Computed values

| Formula | Space group | Case | Method | Result |
|---|---|---|---|---|
| Hg3S4Zn | #121 | - | LDA | heat of formation -0.44 eV atom⁻¹ |
| Bi2ClInSeTe3 | #8 | - | PBEsol+D3 | atomic volume 28.9 Å³ per atom |
| BiMn2O6Y | #146 | keeping the Mg2YBiO6 lattice | HSE06 | largest atomic spin magnetic moment 4.279 Bohr magnetons |
| AuInPd | #216 | - | OFR2 | atomic volume 20.4 Å³ per atom |
| Mo2Si3Ti | #38 | - | r2SCAN | crystal density 6.318 g/cm3; ⟨d_NN⟩ 2.618 Å; lattice parameter along the a axis 4.552 Å; unit cell dimension b 4.571 Å; unit-cell edge length c 8.186 Å; average Ti-site bond length (10 nearest neighbors) 2.677 Å |
| B2MgS6Sr2 | #12 | - | TASK | harmonic average of the effective mass of holes over crystal directions 0.734 m_0 |
| S2Se2SnZn2 | #5 | - | LDA | bulk modulus 44 GPa |
| Al5As2Sb3 | #8 | - | r2SCAN | average Sb-site bond length (4 nearest neighbors) 2.650 Å |